a regular Si atom (as a self-trapping site) near the interface of HfO2/SiO2 on Si0.75Ge0.25(001) strained to Si (0.9 Å into the amorphous SiO2 from interface 3, the second interface of SiO2 with HfO2, at a site bonded to 4 O) was studied in TASK (remark: one site in one model; shallow levels aren't counted), where its stable charge across the gap of Si0.75Ge0.25 equals 0.00 e.

V_O near the SiO2/Si0.75Ge0.25(001) interface, Si0.75Ge0.25 strained to Si (2.1 Å from interface 2 in a-SiO2, coordinated by 2 Si) was studied in HISS (remark: one site in one model; shallow levels aren't counted), where its stable charge across the gap of Si0.75Ge0.25 equals 0.00 e.